compound & system & functional & remark & result \\
\hline
Mo(C$_{6}$H$_{6}$)$_{2}$/NH$_{3}$/H$_{2}$ thermal ALD of Mo$_{2}$N on Mo/N-terminated β-Mo$_{2}$N(001) & doses: 10 Pa for 2 s then 100 Pa for 10 s then 100 Pa for 10 s, with 5 s purges & a mean-field microkinetic model on RPBE//rev-vdW-DF2 (worse than guessing on published processes) & this model missed its lab check; the model lacks some of a nitride's states, so a lack of growth may be false; the model has no sink for the precursor's carbon, so any that stays limits growth; saturation is unsure, as dense layers rebuild the surface; no growth of Mo2N; that may be false, as this functional puts deposition too far uphill & net Mo growth per cycle (100 °C) 0.00 atoms/nm²; net N growth per cycle (100 °C) 0.00 atoms/nm²; net Mo growth per cycle (200 °C) 0.00 atoms/nm²; net N growth per cycle (200 °C) 0.00 atoms/nm²; net Mo growth per cycle (300 °C) 0.00 atoms/nm²; net N growth per cycle (300 °C) 0.017 atoms/nm² \\
thermal ALD of MoSi2 on Mo/Si-terminated tetragonal MoSi2(110) from MoI4, then SiCl4, then H2 & doses: 10 Pa for 2 s then 100 Pa for 10 s then 100 Pa for 10 s, with 5 s purges & a mean-field microkinetic model on r2SCAN+rVV10//rev-vdW-DF2 (worse than guessing on published processes) & this model missed its lab check; growth from the precursor alone may be false; self-limited growth, off the film's composition & net Mo growth per cycle (400 °C) 0.88 atoms/nm²; net Si growth per cycle (400 °C) 0.29 atoms/nm² \\
thermal ALD Mo on Mo(111), pulse sequence Mo(C$_{6}$H$_{6}$)$_{2}$ → O$_{3}$ → H$_{2}$ & doses: 10 Pa for 2 s then 100 Pa for 10 s then 100 Pa for 10 s, with 5 s purges & a mean-field microkinetic model on r2SCAN+rVV10//rev-vdW-DF2 (worse than guessing on published processes) & this model missed its lab check; the model has no sink for the precursor's carbon, so any that stays limits growth; saturation is unsure, as dense layers rebuild the surface; self-limited growth & net Mo growth per cycle (400 °C) 1.1 atoms/nm² \\